1. initially bare rutile TiO2(110), after adsorbing 1.7 HF per nm², 1.15 nm² cell: RPBE//r2SCAN+rVV10 (remark: a rebuilt layer, which a real surface needn't reach; sensitive to the slab's thickness) change in vacuum level on surface modification, aligned to the potential in the slab interior 0.04 eV
2. F adsorbed on clean diamond C(100)-2×1 with unbuckled dimers, 7.9 atoms/nm², simulation cell with a 1.01 nm² cross-section parallel to the surface: r2SCAN+rVV10 (remark: r2SCAN+rVV10's magnetism here may be an artefact; this method missed its lab check on level shifts) change in vacuum level on surface modification, aligned to the potential in the slab interior 1.01 eV
3. H-covered Si(111) at 11.7 H atoms/nm², starting from the clean (2×2) reconstruction with adatoms and rest atoms, simulation cell with a 1.53 nm² cross-section parallel to the surface: r2SCAN+rVV10 (remark: a rebuilt layer, which a real surface needn't reach; this method missed its lab check on level shifts) change in vacuum level on surface modification, aligned to the potential in the slab interior -0.25 eV
4. AlN(0001) surface precovered with 3/4 ML NH₂ and 1/4 ML NH₃ atop Al, with 1.0 HF per nm² then adsorbed, simulation cell with a 1.00 nm² cross-section parallel to the surface: RPBE//r2SCAN+rVV10 (remark: the polar slab has an unscreened field) change in vacuum level on surface modification, aligned to the potential in the slab interior 0.03 eV
5. initially bare β-Si3N4(10-10), after replacing 2 N by 3 O at 6.0 places per nm², 1.32 nm² cell: rev-vdW-DF2//r2SCAN+rVV10 (remark: the slab may be too thin) change in vacuum level on surface modification, aligned to the potential in the slab interior -0.56 eV
6. (10-10)-oriented wurtzite ZnO with 0.7 HF/nm² adsorbed on a previously adsorbate-free surface, simulation cell with a 1.34 nm² cross-section parallel to the surface: HSE06//r2SCAN+rVV10 change in vacuum level on surface modification, aligned to the potential in the slab interior 0.06 eV
7. a rearranged form of hydroxylated hexagonal La2O3(0001), with OH, after replacing 5.0 OH per nm² by Br, 1.20 nm² cell: HSE06//r2SCAN+rVV10 (remark: a rebuilt layer, which a real surface needn't reach) change in vacuum level on surface modification, aligned to the potential in the slab interior 2.74 eV
8. initially clean m-ZrO₂(-111) after O → 2 Cl exchange at 3.0 O sites per nm², simulation cell with a 1.33 nm² cross-section parallel to the surface: r2SCAN+rVV10 change in vacuum level on surface modification, aligned to the potential in the slab interior 1.26 eV
9. HBr/Ge(100) at a coverage of 3.1 HBr per nm², starting from the clean p(2×2) buckled-dimer surface, simulation cell with a 1.28 nm² cross-section parallel to the surface: rev-vdW-DF2//r2SCAN+rVV10 (remark: r2SCAN+rVV10 missed its lab check on level shifts) change in vacuum level on surface modification, aligned to the potential in the slab interior 0.79 eV
10. hydroxylated monoclinic HfO₂(001), with 7.6 bridging OH per nm², after replacing 7.6 OH per nm² by Cl, simulation cell with a 1.05 nm² cross-section parallel to the surface: HSE06//r2SCAN+rVV10 change in vacuum level on surface modification, aligned to the potential in the slab interior 0.86 eV
11. GaN(0001) surface precovered with 3/4 ML OH and 1/4 ML H₂O atop Ga, with 1.9 HF per nm² then adsorbed, simulation cell with a 1.05 nm² cross-section parallel to the surface: RPBE//r2SCAN+rVV10 (remark: the polar slab has an unscreened field; the starting surface has a lower form) change in vacuum level on surface modification, aligned to the potential in the slab interior 0.46 eV
12. F-terminated α-cristobalite SiO₂(101) surface (4.9 F/nm²) after adsorption of 2.5 HF molecules per nm², simulation cell with a 1.63 nm² cross-section parallel to the surface: HSE06//r2SCAN+rVV10 (remark: a rebuilt layer, which a real surface needn't reach) change in vacuum level on surface modification, aligned to the potential in the slab interior 0.12 eV
13. amorphous Al₂O₃ with 0.9 HCl nm⁻² adsorbed on the clean surface, simulation cell with a 1.11 nm² cross-section parallel to the surface: rev-vdW-DF2//r2SCAN+rVV10 (remark: a rebuilt layer, which a real surface needn't reach; one patch of a glass that a learned potential made) change in vacuum level on surface modification, aligned to the potential in the slab interior 0.27 eV
14. hydroxylated bixbyite In2O3(111), with 3.4 bridging OH per nm², after replacing 3.4 OH per nm² by F, 1.78 nm² cell: rev-vdW-DF2//r2SCAN+rVV10 change in vacuum level on surface modification, aligned to the potential in the slab interior 1.50 eV
15. initially bare amorphous InGaZnO₄ surface after substitution of 2 F for each of 7.7 O atoms per nm², simulation cell with a 1.16 nm² cross-section parallel to the surface: RPBE//r2SCAN+rVV10 (remark: a rebuilt layer, which a real surface needn't reach; one patch of a glass that a learned potential made) change in vacuum level on surface modification, aligned to the potential in the slab interior 1.21 eV
16. clean (110) surface of InP following HCl adsorption to a coverage of 6.1 molecules/nm², simulation cell with a 1.47 nm² cross-section parallel to the surface: HSE06//r2SCAN+rVV10 (remark: a rebuilt layer, which a real surface needn't reach; r2SCAN+rVV10 missed its lab check on level shifts) change in vacuum level on surface modification, aligned to the potential in the slab interior 0.93 eV
17. fluorinated β-Ga₂O₃(010) (rearranged, terminal + bridging F) with 2.9 HF/nm² adsorbed, simulation cell with a 1.37 nm² cross-section parallel to the surface: rev-vdW-DF2//r2SCAN+rVV10 (remark: a rebuilt layer, which a real surface needn't reach) change in vacuum level on surface modification, aligned to the potential in the slab interior -1.07 eV
18. hydroxylated MgO(111), with 13.1 bridging OH per nm², after adsorbing 1.1 HF per nm², 0.92 nm² cell: rev-vdW-DF2//r2SCAN+rVV10 (remark: a rebuilt layer, which a real surface needn't reach) change in vacuum level on surface modification, aligned to the potential in the slab interior 0.44 eV
19. 1L-MoS₂ after S → O exchange of 8.6 S per nm², simulation cell with a 1.40 nm² cross-section parallel to the surface: rev-vdW-DF2//r2SCAN+rVV10 change in vacuum level on surface modification, aligned to the potential in the slab interior 1.01 eV
20. initially bare Si0.5Ge0.5(100), with buckled dimers (p(2×2)), after adsorbing 1.6 F per nm², 1.23 nm² cell: HSE06//r2SCAN+rVV10 (remark: one random arrangement of the alloy; r2SCAN+rVV10 missed its lab check on level shifts) change in vacuum level on surface modification, aligned to the potential in the slab interior 0.38 eV
21. 4H-SiC(0001), with one H on each top Si atom, after adsorbing 1.0 HF per nm², simulation cell with a 0.98 nm² cross-section parallel to the surface: rev-vdW-DF2//r2SCAN+rVV10 (remark: a rebuilt layer, which a real surface needn't reach; on the hexagonally stacked one of this polytype's two terraces; r2SCAN+rVV10 missed its lab check on level shifts) change in vacuum level on surface modification, aligned to the potential in the slab interior 0.10 eV